First-principles data

compound, space group, case, theory, remark, result
gaseous Ni(CO)3(OH2), -, name: aquatricarbonylnickel, CCSD(T)//ωB97X-D3(BJ), not checked against measurements; a large triples correction, IP_vert 8.16 eV; adiabatic ionization energy 7.53 eV
"hydroxylated (101) surface of α-cristobalite SiO2, 4.9 OH nm⁻², all single silanols", -, "reaction O-SiH2(NEt2)* + O3 → O-SiH(NEt2)(OOOH)* (oxidant's insertion; following O-H* + SiH2(NEt2)2 → O-SiH2(NEt2)* + HNEt2; the grafted Si is bonded to one O of the surface), 1.63 nm² slab cell", transition-state theory on HSE06-D3(BJ)//r²SCAN+rVV10, not checked against measurements; a lower path may exist; one determinant describes ozone poorly, "decadic logarithm of the rate per available site in 1/s, from the gas phase over the barrier, at 1 Torr and 100 °C -0.1; decadic logarithm of the rate per available site in 1/s, from the gas phase over the barrier, at 1 Torr and 200 °C 0.4; decadic logarithm of the rate per available site in 1/s, from the gas phase over the barrier, at 1 Torr and 300 °C 0.7; decadic logarithm of the rate per available site in 1/s, from the gas phase over the barrier, at 1 Torr and 400 °C 1.0; common logarithm of the rate constant in s⁻¹ for the adsorbed reactant to cross the barrier at 100 °C 9.6; common logarithm of the rate constant in s⁻¹ for the adsorbed reactant to cross the barrier at 200 °C 10.4"
Nb, "Im-3m, No. 229", B_{i} diffusion, r²SCAN+rVV10 on rescaled r²SCAN geometries, the same calculation in r2SCAN missed its lab check on diffusivities, migration energy for three-dimensional diffusion excluding zero-point energy 0.86 eV; 3D diffusion barrier with r2SCAN zero-point correction 0.83 eV
zinc blende AlN with In on 8.33% of the cation sites and Y on 8.33% of the cation sites, -, "stress-free, one quasi-random Al40In4Y4N48 cell", HSE06 on r²SCAN+rVV10 geometries, this method missed its lab check, calculated E_gap (counting any defect levels) 4.17 eV
the reaction Ir(C2H4)2(Cp)* → Ir(cyclo[CCHCHCHCH])(C2H4)2* + H* on Ir(111) precovered with 3.7 NH per nm², -, 1.61 nm² cell, harmonic transition-state theory on rev-vdW-DF2, "this method missed its lab check on clean surfaces' barriers; the layer has a lower arrangement that the search missed; the layer rearranges into a lower form than its reference; the search may have missed a lower arrangement of the layer; may be too fast, as any rise to the separated fragments isn't counted", lg(k_fwd/s⁻¹) at 200 °C 10.4; lg(k_fwd/s⁻¹) at 300 °C 10.7; lg(k_fwd/s⁻¹) at 400 °C 11.0
diamond (C), -, "W_{C} defect, charge 0, spin 1, about Td symmetry, nucleus: C with 3 C at 1.50 Å and 1 W at 1.87 Å, 1.87 Å from the atom with the most spin, mean of 4 alike", PBEsol on HSE06 geometries, -, isotropic ¹³C hyperfine coupling constant -10.7 MHz; axial component b of the carbon-13 hyperfine tensor (A∥ = a + 2b) 0.28 MHz; Voronoi spin population of the atom 0.053 electrons
Ru, P63/mmc, "adsorbed atomic P on the (0001) surface, unreconstructed, with the A step (close-packed, with a square microfacet), on the vicinal (01-19) surface with terraces 10.5 Å wide on average, between A and B steps in turn, one P per 8.1 Å of step, with P in the terrace's middle, in an hcp hollow, bonded to 3 Ru of the terrace", GGA-PBEsol, -, height relative to the unrelaxed terrace 1.57 Å; shortest phosphorus-ruthenium distance 2.28 Å
layered hexagonal (held flat) ZnO with Ge on 2.08% of the cation sites and compensating vacancies on 2.08% of the cation sites, -, "stress-free, one quasi-random Zn46GeO48 cell", DFT-LDA, not checked against measurements, energy above the wurtzite phase 106.1 meV per formula unit